With HSE06 with spin-orbit coupling, we obtain for hexagonal AsCdRb [P-6m2, hexagonal] an excess of the least direct gap over the band gap by HSE06 with spin-orbit coupling of 0.12 eV and a narrowing of HSE06's band gap by spin-orbit coupling of 0.11 eV.